Simulation summary

With TASK, we obtain for H-decorated O vacancy near the interface of amorphous HfO2 on amorphous SiO2 (1.2 Å into the a-HfO2 from interface 1) (remark: one site in one model; the glass itself may hold the carrier; includes a wider rearrangement of the stack; its rebonding leaves an atom further out short of a bond; its depth differs with its charge; the same calculation in HSE06 missed its lab check) a transition level above valence band of amorphous HfO2 (+1/-1) of 4.34 eV.

Calculations on the metathesis reaction In(CH3)3 + Zn(C2H5)2 → In(C2H5)(CH3)2 + Zn(C2H5)(CH3) in the gas phase with PW6B95-D3(BJ)//ωB97X-D3(BJ) (remark: not checked against measurements) yield a reaction enthalpy at 298 K of -4.7 kJ/mol.

Calculations on gaseous Sb2Cl10 in the saturated vapor over solid Sb2Cl10 (SMILES [Cl][Sb-]1([Cl])([Cl])([Cl])[Cl+][Sb-]([Cl])([Cl])([Cl])([Cl])[Cl+]1) (molecular crystal, space group P21/c, 4 formula units per primitive cell) with r²SCAN+rVV10//rev-vdW-DF2 (remark: the same calculation in rev-vdW-DF2 missed its lab check on differences between like compounds; melting and decomposition are ignored) yield a mole fraction (at the temperature where the vapor pressure is 1 Torr) of 1.1e-06.

Calculations on a free-standing (001) film of 6 cation layers cut from polar orthorhombic (Pca21) ZrO2 (polar axis c, at -1.5% biaxial strain, with 1 × (OH⁻ added on the positive face and H⁺ added on the negative face) per 26 Å² cell) with r²SCAN+rVV10 (remark: the same calculation in HSE06 missed its lab check; sensitive to the arrangement of H; the k-mesh can miss a band edge) yield an ionisation energy (from the bulk band edge, polarization's positive face) of 6.71 eV and an ionisation energy (from the bulk band edge, polarization's negative face) of 7.17 eV.

Calculations on interstitial C at the metastable form of the coincidence interface of RuAl(110) with O-terminated α-quartz SiO2(0001) (1 solute per 1.26 nm², 10:6 surface unit cell match, twist angle 0°, SiO2 strain 1.1% and -1%) with DFT (r2SCAN) (remark: not checked against measurements; an idealized interface, with no sites tried inside the SiO2; the partner has distorted; the clean interface may be only metastable; the host has moments that may be an artifact; the interface was relaxed in a higher electronic state) yield a segregation energy from an interstitial site in bulk RuAl (negative if bound) (most stable site) of -1.14 eV.

With DFT (PBEsol), we obtain for Si at the (20-21)[1-210] symmetric tilt grain boundary in hcp Ru (one solute atom per 0.72 nm²) (remark: only its sign in r2SCAN was checked against measurements) a Rice-Wang change in the work of separation per solute atom (negative if embrittling) (solute at its most stable site on either fracture surface) of -0.90 eV.

With one-shot HSE06 on r²SCAN+rVV10 orbitals and geometries, we obtain for a free-standing Hf0.5Zr0.5O2 slab (parent phase: monoclinic P21/c, orientation: (001), cation layers: 6) (alternating Hf and Zr planes, 2×1 supercell, clean surfaces) (remark: this method missed its lab check; the k-mesh can miss a band edge) an ionisation energy (from the bulk band edge, face with the higher vacuum level) of 9.01 eV and an ionisation energy (from the bulk band edge, face with the lower vacuum level) of 8.53 eV.

With r²SCAN+rVV10, we obtain for dicobalt hexacarbonyl tert-butylacetylene adsorbed on fluorinated β-Ga2O3(010), with 2.9 terminal F and 8.7 bridging F per nm² (adsorbed as the whole molecule, 0.73 per square nanometre) (remark: the surface is metastable, as it has a lower form) a deformation energy of the surface of 0.30 eV, a deformation energy of the adsorbate of 0.19 eV, an interaction energy of the deformed adsorbate and surface of -2.00 eV and a nonlocal dispersion term of the adsorption energy of -0.78 eV.

Calculations on antipolar Pbca-Hf0.5Zr0.5O2 with 12.5% of the host cations replaced by erbium and 3.12% of the oxygen sites left vacant to compensate (zero stress, one Hf14Zr14Er4O62 special quasirandom structure (SQS)) with HSE06 on r²SCAN+rVV10 geometries (remark: not checked against measurements) yield an energy relative to the polar Pca21 phase of 0.8 meV per formula unit.

Calculations on the reaction O-H* + Mo(NtBu)2(NMe2)2 → O-Mo(NtBu)2(NMe2)* + HNMe2 (Mo(NtBu)2(NMe2)2 = bis(tert-butylimido)bis(dimethylamido)molybdenum) at a full inhibitor layer of (dimethylamino)trimethylsilane (bound by SiMe3(NMe2) + H* → SiC3H9* + C2H7N; 2.8 per nm²), less one molecule per cell, on a-SiO2 (4.1 OH/nm²) (cell footprint 1.45 nm², gas pressure set to 10 Pa) with transition-state theory on HSE06-D3(BJ)//r²SCAN+rVV10 (remark: not checked against measurements; one patch of a glass that a learned potential made; the slab has a lower form; with estimated vibrations) yield a Arrhenius activation energy of the reaction from the adsorbed state (250 °C) of 0.24 eV, a log10 of the rate constant of the reaction from the adsorbed state in s⁻¹ (250 °C) of 9.0, a log10 of the reverse rate constant in s⁻¹ (250 °C) of 9.0 and a log10 of the reaction probability per collision (250 °C) of -3.8.

With HSE06 on r²SCAN+rVV10 geometries, we obtain for Ti-substituted Pca2₁ ZrO2, 6.25% of cation sites (+2% biaxial strain relative to the polar phase's (001) plane, lowest-energy orientation for this phase, one Zr30Ti2O64 SQS cell) (remark: not checked against measurements) a highest filled level relative to the polar Pca21 film's (aligned at the anions) of -0.01 eV and a lowest empty level relative to the polar Pca21 film's (aligned at the anions) of 0.00 eV.

With transition-state theory on rev-vdW-DF2//r²SCAN+rVV10 (no better than guessing on published processes), we obtain for the initial uptake of (benzene)(1,3-cyclohexadiene)ruthenium after the inhibitor acetylacetone (enol) (100 Pa; a full layer wherever it stays) on bare TiN(100) versus amorphous Si3N4 with 4.3 NH2 and 4.3 NH per nm² (precursor at 10 Pa) (remark: this method missed its lab check on sticking probabilities; first steps on ideal surfaces, not a film's selectivity; one patch of a glass that a learned potential made; the limits are for a further step that takes 1 s or no time; the slab has a lower form; this approach missed its lab check on selectivity; uptake on Si3N4 may be too low; uptake on TiN(100) may be too low) a lower limit of log10 of the uptake rate on TiN(100) over that on Si3N4 (150 °C) of -49.1, a lower limit of log10 of the uptake rate on TiN(100) over that on Si3N4 (250 °C) of -39.8, a lower limit of log10 of the uptake rate on TiN(100) over that on Si3N4 (350 °C) of -33.5, a upper limit of log10 of the uptake rate on TiN(100) over that on Si3N4 (150 °C) of -43.4, a upper limit of log10 of the uptake rate on TiN(100) over that on Si3N4 (250 °C) of -32.3 and a upper limit of log10 of the uptake rate on TiN(100) over that on Si3N4 (350 °C) of -26.0.

Calculations on gaseous Hdmpd⁺ (doublet, cation of: 2,4-dimethyl-1,3-pentadiene) with ωB97X-D3(BJ) yield a Hirshfeld spin population on the CH2 group of 0.46, a lowest Hirshfeld spin population on one C atom that bears no H of 0.03, a highest Hirshfeld spin population on one C atom that bears no H of 0.24, a lowest Hirshfeld spin population on one CH3 group of 0.01, a highest Hirshfeld spin population on one CH3 group of 0.06 and a Hirshfeld spin population on the CH group of 0.15.

Calculations on an N atom (in C4H14HfN3; bonded to 2 H and Hf; accepting an H bond from N) of the adsorbed product of the step N-Hf(NMe2)3* + NH3 → N-Hf(NH2)(NMe2)2* + HNMe2 (earlier: Hf(NMe2)4 binds at N-H and loses NMe2 as HNMe2) on (0001) face of beta-Si3N4 bearing 6.0 NH2 and 6.0 NH species per square nanometre (adsorption density 0.67 nm⁻²) with PBEsol ΔSCF on r²SCAN+rVV10 geometries (remark: its lab check passed, but had no case like this; the product may have lower forms) yield a core-level N 1s binding energy (from the vacuum level of the adsorbate-free surface, calibrated to one measured line) of 401.24 eV and a core-level N 1s binding-energy shift (relative to the substrate's own line) of 0.69 eV.

Calculations on gaseous IrMeF3 (name: trifluoro(methyl)iridium) with ωB97M-V//ωB97X-D3(BJ) (remark: not checked against measurements) yield an anion vertical detachment energy of 4.19 eV.

With optB88-vdW//rev-vdW-DF2, we obtain for the dissociation step *CCN → *CN + *C on the Al-terminated (110) facet of Al3Ta (remark: the same calculation in rev-vdW-DF2 missed its lab check; the saddle has no imaginary mode on a rigid slab; the barrier may be too low, as DFT didn't follow the whole path) an activation barrier from the adsorbed reactant of 2.04 eV.

With DFT (PBEsol), we obtain for Cu substituting for Co at the coincidence interface of Si-terminated CoSi2(111) with Ta-terminated WC-type TaN(0001) (1 solute per 0.86 nm², 7:12 surface unit cell match, twist angle 10.9°, TaN strain -2.2% and -2.2%) (remark: the same calculation in r2SCAN missed its lab check; an idealized interface, with no sites tried inside the TaN; the conductor would break within itself first) a Rice-Wang change in the work of separation per solute atom (negative if embrittling) (solute on the CoSi2 fracture surface) of -0.59 eV.

With rev-vdW-DF2, we obtain for CH3CHCH2/Al3Sc(111) with mixed Al/Sc termination a shortest bond from adsorbate C to surface Al of 2.13 Å, a shortest bond from adsorbate C to surface Sc of 2.33 Å, a shortest bond from adsorbate H to surface Sc of 2.10 Å, a longest C-H bond length within the adsorbate of 1.13 Å and a C-C bond length within the adsorbate of 1.53 Å.

Calculations on a hydrogen–oxygen defect pair (H_i–O_N) in AlN (aluminium nitride) (charge +1, spin 1/2, about Cs symmetry, nucleus: Al with 4 N at 1.88 to 1.90 Å, 4.01 Å from the atom with the most spin) with hybrid DFT (HSE06) (remark: this charge is never the stable one) yield a quadrupole coupling eQVzz/h of ²⁷Al of 1.92 MHz, a field-gradient asymmetry η of 0.52, a net spin on the atom (in its Voronoi cell) of 0.009 electrons, a net s spin on the atom (in its PAW sphere) of 0.002 electrons, a net p spin on the atom (in its PAW sphere) of 0.004 electrons and a net d spin on the atom (in its PAW sphere) of 0.001 electrons.

Calculations on the aqueous cleavage of the In-O bond of [In(OH)3-OSi(OH)3]⁻ (a cluster model of a silicate of In) by HF with H3O⁺ (3 further explicit waters, etchant at 1 mol/L, its parts already together, a path on which the metal first binds the new group) with r²SCAN-D4/SMD//B3LYP-D4 (remark: this method missed its lab check; includes the metal's uptake of water; the metal may hold too few waters; forms with a further bridge, which can be much lower, were left out) yield a Gibbs energy of the reactant complex relative to the separated reactants (25 °C) of -85.2 kJ/mol, a Gibbs energy of the first transition state relative to the separated reactants (In-F forms, 25 °C) of -69.5 kJ/mol, a Gibbs energy of the first intermediate relative to the separated reactants (with the bond whole and a new group other than water on the metal, 25 °C) of -107.1 kJ/mol, a Gibbs energy of the second transition state relative to the separated reactants (2 H transfers, 25 °C) of -91.3 kJ/mol, a Gibbs energy of the second intermediate relative to the separated reactants (with the bond whole and a new group other than water on the metal, 25 °C) of -88.0 kJ/mol and a Gibbs energy of the third transition state relative to the separated reactants (In-O breaks, 25 °C) of -73.1 kJ/mol.

With r²SCAN+rVV10, we obtain for SiH2Cl2 adsorbed on hydroxylated wurtzite ZnO(10-10), with 3.0 terminal OH, 3.0 bridging OH and 3.0 H2O per nm² (coverage 0.75 per nm², intact) (remark: not checked against measurements; at best metastable, as a reacted form is lower in r2SCAN+rVV10) an adsorption energy (negative if bound) of -1.10 eV.

Calculations on Sr and Ti co-doped wurtzite AlN (4.17% and 4.17% of cation sites, respectively) (zero stress, one Al44Sr2Ti2N48 special quasirandom structure (SQS)) with hybrid DFT (HSE06) (remark: this method missed its lab check) yield a calculated band gap (counting any defect levels) of 3.97 eV.

With rev-vdW-DF2, we obtain for the reaction cyclo[CH2CH2CHCHCH]* → CpH* + H* on Si/Ti-terminated C54-TiSi2(131) (axes a < b < c) (remark: this method missed its lab check) an activation barrier from the adsorbed reactant of 0.45 eV.

With ωB97M-V without VV10//ωB97X-D3(BJ), we obtain for gaseous SiN (name: silicon mononitride) a dipole moment of 3.07 D.